crystal & case & method & remark & result \\
\hline
amorphous InGaZnO$_{4}$ (a-InGaZnO$_{4}$) & Zn atom (with a share of the trapped electrons; neighbours O at 1.95, 2.00 and 2.14 Å; nearest metal Zn at 2.48 Å; 3.54 Å from the defect) at interstitial H (charge -1; as a hydroxyl; nearest metals Zn at 2.3 Å, In at 2.4 Å, Zn at 2.4 Å, Zn at 2.5 Å and Zn at 2.8 Å) & HSE06 on r2SCAN geometries & such values missed their lab check; a learned potential made the glass; it may ionize in a larger cell; metals trap two of the electrons, and in HSE06 such forms are almost never as stable as charge +1; includes a lasting rearrangement of the glass & electric quadrupole interaction constant C_Q(⁶⁷Zn) 20.8 MHz; asymmetry η$_{Q}$ of the quadrupole coupling tensor 0.62 \\
amorphous In-Ga-Zn oxide (In:Ga:Zn = 4:1:1) & Zn atom (bonded to 4 O at 1.89 to 2.03 Å), defect-free, quenched sample 2 & r2SCAN meta-GGA & such values missed their lab check; a learned potential made the glass & electric quadrupole interaction constant C_Q(⁶⁷Zn) -20.5 MHz; asymmetry η$_{Q}$ of the quadrupole coupling tensor 0.64 \\
amorphous In-Ga-Zn-O (In:Ga:Zn = 4:2:3) & Zn atom (bonded to 4 O at 1.91 to 2.04 Å), quenched, defect-free, sample ID 5 & HSE06 on r2SCAN geometries & such values missed their lab check; a learned potential made the glass & electric quadrupole interaction constant C_Q(⁶⁷Zn) -19.3 MHz \\
amorphous In-Zn oxide (In:Zn = 1:1) & Zn atom (bonded to 4 O; 3.20 Å from the defect) at an O vacancy (charge +2; the missing O was bonded to 2 In and 2 Zn; nearest metals Zn at 2.1 Å, In at 2.3 Å, In at 2.5 Å, Zn at 3.0 Å and Zn at 3.1 Å) & r2SCAN meta-GGA & such values missed their lab check; a learned potential made the glass; the sign means little, as η is near 1 & electric quadrupole interaction constant C_Q(⁶⁷Zn) 21.7 MHz; asymmetry η$_{Q}$ of the quadrupole coupling tensor 0.99 \\
amorphous In-Ga-Zn-O (In:Ga:Zn = 1:1:2) & Zn atom (neighbours O at 2.02, 2.10, 2.15 and 2.27 Å; H at 1.69 Å; nearest metal In at 3.01 Å; 1.69 Å from the defect) at an O vacancy holding two H (charge 0; as two H on metals; the missing O was bonded to 1 In and 3 Zn; nearest metals Zn at 1.8 Å, In at 2.1 Å, Zn at 2.1 Å, Zn at 2.6 Å and Zn at 3.5 Å) & HSE06 on r2SCAN geometries & such values missed their lab check; a learned potential made the glass & electric quadrupole interaction constant C_Q(⁶⁷Zn) -13.2 MHz; asymmetry η$_{Q}$ of the quadrupole coupling tensor 0.19 \\
amorphous In-Ga-Zn-O (In:Ga:Zn = 1:1:4) & Zn atom (bonded to 4 O; 3.50 Å from the defect) at interstitial H (charge -1; as H on metal; nearest metals In at 1.8 Å, Ga at 2.4 Å, Zn at 2.6 Å, Zn at 2.7 Å and Ga at 3.3 Å) & LAK on r2SCAN geometries & such values missed their lab check; a learned potential made the glass; usually not the lowest form at this charge & electric quadrupole interaction constant C_Q(⁶⁷Zn) -17.8 MHz \\
amorphous In-Ga-Zn-O (In:Ga:Zn = 5:1:6) & Zn atom (bonded to 5 O; 3.86 Å from the defect) at an O vacancy (charge +2; the missing O was bonded to 2 In and 2 Zn; nearest metals In at 2.2 Å, Zn at 2.2 Å, Zn at 2.2 Å, In at 2.3 Å and Zn at 3.6 Å) & LAK on r2SCAN geometries & such values missed their lab check; a learned potential made the glass; includes a lasting rearrangement of the glass & electric quadrupole interaction constant C_Q(⁶⁷Zn) -21.2 MHz \\
gallium zinc oxide (amorphous, 2 Ga per 1 Zn) & Zn atom (bonded to 4 O; 2.60 Å from the defect) at interstitial H (charge -1; as a hydroxyl; nearest metals Zn at 2.6 Å, Zn at 2.6 Å, Zn at 2.6 Å, Zn at 2.7 Å and Zn at 2.7 Å) & LAK on r2SCAN geometries & such values missed their lab check; a learned potential made the glass; metals trap two of the electrons, and in HSE06 such forms are almost never as stable as charge +1; includes a lasting rearrangement of the glass & electric quadrupole interaction constant C_Q(⁶⁷Zn) -35.6 MHz \\
indium zinc oxide (amorphous, 1 In per 3 Zn) & Zn atom (bonded to 5 O; 3.44 Å from the defect) at interstitial H (charge +1; as a hydroxyl; nearest metals Zn at 2.5 Å, Zn at 2.5 Å, Zn at 2.6 Å, Zn at 2.6 Å and Zn at 2.6 Å) & r2SCAN meta-GGA & such values missed their lab check; a learned potential made the glass; includes a lasting rearrangement of the glass & electric quadrupole interaction constant C_Q(⁶⁷Zn) 18.6 MHz; asymmetry η$_{Q}$ of the quadrupole coupling tensor 0.34 \\
amorphous In-Ga-Zn-O (In:Ga:Zn = 3:1:2) & Zn atom (bonded to 5 O at 1.89 to 2.40 Å), quenched, defect-free, sample ID 2 & r2SCAN meta-GGA & such values missed their lab check; a learned potential made the glass & electric quadrupole interaction constant C_Q(⁶⁷Zn) -26.9 MHz; asymmetry η$_{Q}$ of the quadrupole coupling tensor 0.37 \\
amorphous In-Ga-Zn-O (In:Ga:Zn = 2:1:1) & Zn atom (bonded to 5 O; 2.62 Å from the defect) at an O vacancy holding one H (charge -1; as H on metal; the missing O was bonded to 1 In, 1 Ga and 1 Zn; nearest metals In at 2.2 Å, In at 2.6 Å, Ga at 3.3 Å, Zn at 3.6 Å and Ga at 3.8 Å) & r2SCAN meta-GGA & such values missed their lab check; a learned potential made the glass; it may ionize in a larger cell; metals trap two of the electrons, and in HSE06 such forms are almost never as stable as charge +1; includes a lasting rearrangement of the glass & electric quadrupole interaction constant C_Q(⁶⁷Zn) 22.0 MHz; asymmetry η$_{Q}$ of the quadrupole coupling tensor 0.37 \\
amorphous Ga-Zn oxide (Ga:Zn = 1:5) & Zn atom (bonded to 4 O at 1.95 to 2.06 Å) (the lower in coupling of 2 such), defect-free, quenched sample 2 & r2SCAN with semicore states & such values missed their lab check; a learned potential made the glass & electric quadrupole interaction constant C_Q(⁶⁷Zn) -21.5 MHz \\
amorphous In-Ga-Zn-O (In:Ga:Zn = 1:3:6) & Zn atom (bonded to 5 O; 3.19 Å from the defect) at interstitial H (charge -1; as H on metal; nearest metals Ga at 1.6 Å, Zn at 1.9 Å, Ga at 2.5 Å, Zn at 3.2 Å and Zn at 3.5 Å) & r2SCAN meta-GGA & such values missed their lab check; a learned potential made the glass; usually not the lowest form at this charge & electric quadrupole interaction constant C_Q(⁶⁷Zn) -15.5 MHz; asymmetry η$_{Q}$ of the quadrupole coupling tensor 0.68 \\
indium zinc oxide (amorphous, 1 In per 5 Zn) & Zn atom (bonded to 4 O; 3.01 Å from the defect) at interstitial H (charge -1; as a hydroxyl; nearest metals Zn at 2.4 Å, Zn at 2.4 Å, Zn at 2.6 Å, Zn at 2.8 Å and Zn at 2.9 Å) & HSE06 on r2SCAN geometries & such values missed their lab check; a learned potential made the glass; it may ionize in a larger cell; metals trap two of the electrons, and in HSE06 such forms are almost never as stable as charge +1; includes a lasting rearrangement of the glass & electric quadrupole interaction constant C_Q(⁶⁷Zn) 9.1 MHz \\
amorphous In-Ga-Zn oxide (In:Ga:Zn = 2:1:2) & Zn atom (bonded to 4 O; 3.13 Å from the defect) at an O vacancy (charge +2; the missing O was bonded to 3 In; nearest metals In at 2.2 Å, In at 2.9 Å, In at 3.0 Å, Zn at 3.1 Å and Ga at 3.6 Å) & LAK on r2SCAN geometries & such values missed their lab check; a learned potential made the glass & electric quadrupole interaction constant C_Q(⁶⁷Zn) -39.7 MHz \\